Task: estimate the mBEEF result for the (010) face of monoclinic Bi2InS4Cl (space group C2/m, no. 12) (film thickness 9.7 Å).
Answer: IP 6.2 eV

Q: What does DFT (PBEsol) give for the (010) surface of MgCu2In2S5 (space group Cm) (7.9 Å film)?
A: The IP is 5.1 eV.

Q: What does r2SCAN+rVV10+SOC give for the (010) face of monoclinic K2PbSeTe (space group P2_1/m, no. 11) (film thickness 13.5 Å)?
A: The IP is 4.1 eV.

Task: estimate the hybrid DFT (HSE06) result for a sheet of PtTeSe4.
Answer: IP 5.4 eV

Q: What does r2SCAN+D4+SOC give for the (010) face of monoclinic AgCuO2 (space group P2_1/c, no. 14) (film thickness 6.5 Å)?
A: The IP is 5.3 eV.

Q: What does SCAN+rVV10 give for a 2D sheet of monoclinic Mo4S5Se2Te (space group Pm, no. 6) (3 ML) (remark: doubtful)?
A: The IP is 4.4 eV.

Task: estimate the DFT (PBEsol) result for the (100) face of tetragonal In4AlP4As (space group I-4m2, no. 119) (film thickness 8.3 Å).
Answer: IP 5.1 eV

Q: What does hybrid DFT (HSE06) give for the (10-10) surface of UBi2O6 (space group P-3m1) (10.0 Å film)?
A: The IP is 6.9 eV.

Task: estimate the optB88-vdW result for a 2D sheet of monoclinic TaWReS6 (space group Cm, no. 8) (2 ML) (remark: doubtful).
Answer: IP 5.4 eV

Task: estimate the r2SCAN+D3(BJ)+SOC result for the (10-10) face of trigonal Cs2KI3 (space group P-3m1, no. 164) (film thickness 13.6 Å).
Answer: IP 5.3 eV

Q: What does hybrid DFT (HSE06) give for the (010) face of monoclinic Pb4SnS3Se2 (space group Cm, no. 8) (film thickness 8.4 Å)?
A: The IP is 4.9 eV.

Q: What does HISS+SOC give for the (11-20) surface of B4PAs2Sb (space group R3m) (6.8 Å film)?
A: The IP is 5.8 eV.

Task: estimate the DFT (PBEsol) result for the (11-20) face of trigonal BaMgAsH (space group P3m1, no. 156) (film thickness 4.5 Å).
Answer: IP 3.5 eV

Task: estimate the DFT-LDA result for a 2D sheet of monoclinic Sb4SSeTe4 (space group Cm, no. 8) (2 ML) (remark: doubtful).
Answer: IP 4.7 eV

Q: What does hybrid DFT (HSE06) give for a 2D sheet of monoclinic Tl2ReBr6 (space group C2/m, no. 12) (1-layer) (remark: not the ground state)?
A: The IP is 6.7 eV.

Task: estimate the PBEsol+SOC result for the (001) surface of K2UO4 (space group I4/mmm) (19.8 Å film).
Answer: IP 3.4 eV